Simulation summary

α-quartz GeO2 (P3121), Mg on Ge's site, net spin 4 μB at charge +2 and 3 μB at charge +1, in a metastable form at charge +1; r2SCAN (remark: it has rearranged away from the named sites; the same atoms are lower as another defect; the spin is unsure; one charge would lose its carrier to a band; this method missed its lab check); (+/2+) defect level above the top of the valence band: -0.31 eV; (+/2+) defect level below the bottom of the conduction band: 4.53 eV
β-phase ZrF₄(100) with a single added ZrF₄ unit, ligand transfer F* + SiCl4 → Cl* + SiFCl3, which hands Cl to the added Zr atom (originally bonded to 6 F; already with 2 Cl in place of as many F), surface area of 1.54 nm² per cell; rev-vdW-DF2//r2SCAN+rVV10 (remark: r2SCAN+rVV10 missed its lab check on barriers); intrinsic activation energy (relative to the adsorbed reactant): 0.82 eV; transition-state energy relative to the separated reactants: 0.44 eV; E_a,rev (from the adsorbed products): 0.36 eV
H transfer to the surface (SiHCl₃* → SiCl₃* + H*) on the Si-terminated Mo₃Si(110) slab with a preadsorbed N layer of 11.8 atoms nm⁻², in-plane cell area 1.35 nm²; RPBE//rev-vdW-DF2 (remark: the surface itself rearranges; the layer rearranges into a lower form than its reference; the layer has a lower arrangement that the search missed; counts from the reactant's rearranged layer; may include a further rebuilding of the surface; the reactant is unbound in this method, so this means little); activation energy from the adsorbed reactant: 0.57 eV
non-crystalline In-Ga oxide of metal composition In:Ga = 1:2, Ga atom (bonded to 5 O; to 4 O without the defect; 3.98 Å from the defect) at an O vacancy (charge 0; the missing O was bonded to 3 Ga; nearest metals Ga at 1.4 Å, Ga at 1.6 Å, Ga at 2.3 Å, In at 3.2 Å and In at 3.7 Å); HSE06 on r2SCAN geometries (remark: such values missed their lab check; a learned potential made the glass; includes a lasting rearrangement of the glass; the sign means little, as η is near 1); ⁷¹Ga C_Q: 19.5 MHz
clean Al(111) surface, N atom (bonded to 2 C and Zr; one of 2 alike) of intact adsorbed Zr(NMe2)4, areal coverage of 0.91 per square nanometer; PBEsol ΔSCF on r2SCAN+rVV10 geometries (remark: not checked against measurements; the hole is probably overscreened in this small cell; a charge-transfer final state, so the main line may lie higher); N 1s XPS chemical shift vs. N bonded to 2 C and Zr in gas-phase Zr[N(CH3)2]4 (adsorbate-free surface work function added): -0.30 eV
non-crystalline In-Ga oxide of metal composition In:Ga = 1:1, Ga atom (bonded to 4 O; 3.56 Å from the defect) at an O vacancy (charge +2; the missing O was bonded to 4 In; nearest metals In at 2.1 Å, In at 2.2 Å, In at 2.2 Å, In at 2.2 Å and Ga at 3.4 Å); LAK on r2SCAN geometries (remark: such values missed their lab check; a learned potential made the glass); ⁷¹Ga C_Q: 29.7 MHz
cubic W (Pm3̄n, #223), Cᵢ defect, in equilibrium with CH₄ and H₂ at 1 bar each, compound phases excluded; r2SCAN (remark: this method missed its lab check on heats of solution); log₁₀ solubility of C (C/host atomic ratio) at 100 °C: -33.1; log₁₀ solubility of C (C/host atomic ratio) at 400 °C: -15.8; log₁₀ solubility of C (C/host atomic ratio) at 800 °C: -7.5
Si, Pt_{Si}-B_{Si} pair, total magnetization (μB): 0 for q = +1, 1 for q = 0; HSE06; configuration coordinate displacement ΔQ for the +1/0 transition: 1.32 amu^½ Å; peak atomic displacement for the +1/0 charge-state pair: 0.07 Å
α-cristobalite SiO₂(101) slab bearing 4.9 single silanols (≡Si-OH) per square nanometer of surface, band of the antisymmetric Si-O stretch of O bonded to two Si (one mode per cell) at the reacting site before the step O-SiMe3* + Al2Me6 → O-Al2Me5* + SiMe4 (earlier: SiMe3(NMe2) binds at O-H and loses NMe2 as HNMe2), in-plane cell area of 1.6 nm²; PBEsol (remark: such values missed their lab check in r2SCAN+rVV10); harmonic wavenumber: 1055 cm-1
β-ZrF4(-111), reaction Zr(C2H5)2* + F* + Zn(C2H5)2(g) → Zr(C2H5)3* + ZnF(C2H5)(g) at a top Zr atom (originally bonded to 6 F), 1.80 nm² cell; rev-vdW-DF2//r2SCAN+rVV10 (remark: not checked against measurements); reaction energy ΔE for taking up the ligand: 1.73 eV
beta-Si3N4 (P63/m), In on Si's site, charge -1; HSE06 (partly with r2SCAN force constants) + T-matrix (remark: not checked against measurements; the defect's scattering is probably a little low; a charged defect's resonance can depend on the cell's size; this method makes the pure crystal's conductivity far too high); lowest phonon scattering resonance frequency (sharp or broad) from phase-shift analysis: 3.5 THz
rearranged form of fluorinated β-Ga2O3(010), with terminal F and bridging F, recoil ejection of GaF from the surface, outward-normal kick to the whole GaF group incl. shared ligands, 2 Ga-O, 3 Ga-F and 1 F-Ga bonds to the surface, Ga 1.57 Å below the highest atom, 1.37 nm² cell, 0 K; r2SCAN molecular dynamics (remark: not checked against measurements; it passes close to another atom; the threshold for a recoil of one of its atoms alone could be quite different); threshold energy for recoil ejection of Ga in the form of GaF₄: 14.3 eV
Rh (Fm-3m), randomly placed Ta atoms on Rh sites, 5.8 per 100 lattice sites; r2SCAN on PBEsol geometries; approx. Rh share of PDOS(E_F): 98 %; approx. Ta share of PDOS(E_F): 2 %
hydroxylated m-ZrO₂(1̄11) at a bridging OH coverage of 4.5 nm⁻², Al atom (bonded to 3 C, and to O of the surface) of intact adsorbed AlEt3, areal coverage of 0.75 per square nanometer; PBEsol ΔSCF on r2SCAN+rVV10 geometries (remark: not checked against measurements; a bond of the surface opens); shift in Al 2p3/2 binding energy from that of Al bonded to 3 C in triethylaluminium vapour: -2.29 eV
tetragonal Al₃Ti (I4/mmm, #139), freestanding 1.83-nm-thick (101)-oriented thin film, D0₂₂ structure, 21 atomic layers, Al-terminated on both faces with the cut 0.87 Å above the next Al layer, 300 K, current along [11̄1̄]; RPBE on rescaled r2SCAN geometries (remark: not checked against measurements); conductance per unit width in the ballistic limit: 9.28 G₀/nm; ballistic conductance per unit cross-sectional area: 0.387 ×10¹⁵ S/m²; bulk-normalized ballistic conductance per area: 0.770; CRTA conductivity divided by the bulk value at identical τ: 0.605
the reaction Mo(cyclo[CCHCHCHCH])* → Mo* + cyclo[CCHCHCHCH]* on Si-terminated Mo5Si3(110); r2SCAN+rVV10//rev-vdW-DF2 (remark: this method puts whole depositions too far uphill); reaction energy E_rxn, non-interacting separate adsorbates: 1.70 eV
amorphous In-Ga-Zn-O (In:Ga:Zn = 1:3:2), O atom (bonded to 2 In, 1 Ga and 1 Zn; to 2 In and 1 Ga without the defect; 3.34 Å from the defect) at an O vacancy (charge 0; the missing O was bonded to 1 In and 2 Ga; nearest metals Ga at 1.6 Å, Ga at 1.8 Å, In at 2.5 Å, Ga at 3.0 Å and Zn at 3.2 Å); LAK on r2SCAN geometries (remark: such values missed their lab check; a learned potential made the glass); electric quadrupole coupling constant C_Q of the O-17 nucleus: 3.61 MHz
wurtzite AlN (P63mc), Cr on Al's site, net spin 3 μB at charge 0 and 4 μB at charge -1; r2SCAN (remark: such barriers missed their lab check, and real ones can be far lower); classical barrier for electron capture at charge state 0 (configuration-coordinate diagram): 0.29 eV; Marcus-theory energy barrier to electron capture, initial charge 0: 0.26 eV; Marcus-theory energy barrier to hole capture, initial charge -1: 2.20 eV
clean rutile TiO₂ (110) surface, ordered monolayer of the amine C12H27N (R-NH2 → RNH2*, R = dodecyl), 2-molecule cell, 3.49 molecules/nm²; rev-vdW-DF2 (remark: this kind of calculation missed its lab check; sensitive to the slab's thickness); coating thickness t (highest atom of the surface before coating to highest atom of the monolayer, H ignored): 9.7 Å
ZnSe, F_{Se} defect, q = +1, F relaxed off-site, no electron–phonon scattering, defect density 1e20 cm⁻³; HSE06 (partly with r2SCAN force constants) + T-matrix and Boltzmann transport (remark: the same calculation in r2SCAN missed its lab check on dopants that give free carriers; the defect's scattering is probably a little low); defect contribution to the mean phonon scattering rate at 0.5 THz: 0.50 ns⁻¹; defect contribution to the mean phonon scattering rate at 1 THz: 18 ns⁻¹; defect contribution to the mean phonon scattering rate at 1.5 THz: 74 ns⁻¹; defect contribution to the mean phonon scattering rate at 2 THz: 65 ns⁻¹; defect contribution to the mean phonon scattering rate at 3 THz: 69 ns⁻¹
hydrogen interstitial (H_i) in a-In-Ga-Mg-O with In:Ga:Mg = 1:1:1, 154-atom model no. 1; HSE06 (relaxed in HSE06) (remark: a learned potential made the glass; the activation energy is too high, to judge by measurements on In-Ga-Zn oxides; corrected for the glass's own relaxation); long-range diffusion barrier relative to the most stable site, q = +1: 1.56 eV
adlayer of dmap on Al/Cu-terminated η2-CuAl(001) (axes b < c < a), 1.23 nm² cell, dmap: 1-dimethylamino-2-propoxide; rev-vdW-DF2 (remark: may be far too high, as forms that rebuild the surface were set aside); surface work function at 4.1 adsorbates/nm²: 3.04 eV; mean Bader charge per adsorbate at 4.1 per nm²: -0.88 e
bare monoclinic WO3(001), ordered monolayer of C6H6O (R-OH → RO* + H*, R = phenyl, H* on a surface anion); rev-vdW-DF2 (remark: this kind of calculation missed its lab check; at one density or more, protons moved, so the layer isn't quite the equation's product); more stable of the coverages 1.84 and 3.69 by energy per molecule: 3.69 molecules/nm²
gaseous MgCp2(OH2)⁺, doublet, cation of: aquabis(cyclopentadienyl)magnesium; ωB97X-D3(BJ); shortest central atom–ligand distance d(Mg–C): 2.320 Å; max. central atom-ligand distance d(Mg-C): 2.540 Å; R_Mg–O: 2.053 Å; Cp–Mg–Cp bond angle: 133 deg; smallest Cp–Mg–O bond angle: 108 deg; widest Cp-Mg-O bond angle: 119 deg